| crystal | space group | case | method | remark | threshold H ion energy for any lasting displacement damage [eV] | threshold He ion energy for any lasting displacement damage [eV] | threshold B ion energy for any lasting displacement damage [eV] | threshold F ion energy for any lasting displacement damage [eV] | threshold Ar ion energy for any lasting displacement damage [eV] | threshold As ion energy for any lasting displacement damage [eV] |
|---|---|---|---|---|---|---|---|---|---|---|
| alumina (Al2O3) | - | Al PKA, α-Al2O3 structure type, 6 coordinating O atoms, supercell of 190 atoms at 0 K, momentum imparted along [1 -0.1 -0.9 0.02], 42° from the vector to a coordinating atom, Al atom 2.8 Å ahead lying 0.5 Å off the recoil line | r2SCAN molecular dynamics | this method missed its lab check in oxides; from the kinematics of one head-on collision with a free atom | 611 | 188 | 104 | 87.4 | 88.1 | 109 |
| silicon (Si) | Fd-3m, cubic | Si PKA, 144-atom simulation box at 0 K, 4 bonded Si neighbours, knock-on along [-0.46 -1 -0.53] at 60° to the direction towards one of them, Si atom 4.4 Å forward along the recoil axis and 0.8 Å off it | r2SCAN molecular dynamics | not checked against measurements; may be too low, as the damage wasn't relaxed; from the kinematics of one head-on collision with a free atom | 93.4 | 28.6 | 15.6 | 13.0 | 12.9 | 15.8 |
| silicon nitride (Si3N4) | - | N PKA, β-Si3N4 lattice, site off the triad axes, 3-fold coordinated by Si, cell size 182 atoms, temperature 0 K, [-0.5 1 -0.5 -0.02] recoil aimed 62° off a bonded neighbour, N atom at a lateral offset of 0.0 Å and a forward distance of 4.8 Å | r2SCAN molecular dynamics | not checked against measurements; from the kinematics of one head-on collision with a free atom | 113 | 41.1 | 28.9 | 29.1 | 36.9 | 53.5 |
| SiGe | F-43m | recoiling Si atom, bonded to 4 Ge, 144-atom cell at 0 K, kicked along [0.34 0.92 -1], 49° from pointing at a bonded neighbour, on a line that passes 1.0 Å from the Si atom 3.8 Å ahead | r2SCAN molecular dynamics | not checked against measurements; from the kinematics of one head-on collision with a free atom | 77.7 | 23.8 | 13.0 | 10.8 | 10.7 | 13.1 |